First-principles data

Calculations on monoclinic titanium(IV) carbonate (#14) with r²SCAN+rVV10 yield an enthalpy of formation of -2.02 eV per atom.
With r2SCAN, we obtain for Pu2C3-type thorium sesquicarbide an enthalpy of formation of -0.38 eV per atom.
Calculations on SrSnAs (P4/nmm) with r2SCAN yield a volume of 30.3 Å3/atom.
With r²SCAN+U, we obtain for MnVSiO4 (Pnma) a largest site-resolved magnetic moment of 4.23 μB, a Js of 0.00 T and an E(lowest non-FM order) − E(FM) of -57 meV per magnetic atom.
Calculations on triclinic K11O16P4Rb3Se3 (#1) with r2SCAN yield a volume of 18.9 Å3/atom.
With r2SCAN, we obtain for monoclinic Ti3W (#11) a modulus of rigidity of 48 GPa and an E-modulus of 128 GPa.
With r²SCAN+U+rVV10, we obtain for orthorhombic O2SbTi (#36) a D_calc of 5.50 g/cm^3, an energy above the lowest-energy combination of other phases of 65 meV atom⁻¹ and an electronic density of states at the Fermi level N(EF) of 0.12 per eV per atom.
Calculations on tetragonal CuInMgSe4Zn (#82) with DD-r²SCANH with spin-orbit coupling yield a calculated band-gap energy of 1.83 eV.
Calculations on monoclinic AsCd3Cr8InS12Se3 (#6) with r2SCAN yield a calculated band-gap energy of 0.67 eV.
With r2SCAN, we obtain for Sr5Ga3TiNb3O18 (P3) a volume of 12.3 Å3/atom.
With r2SCAN, we obtain for orthorhombic Cu3GdO3 (#56) a calculated band-gap energy of 1.07 eV.
With r2SCAN, we obtain for LuCr2Ga4 (I4/mmm) a modulus of rigidity of 56 GPa and an E-modulus of 139 GPa.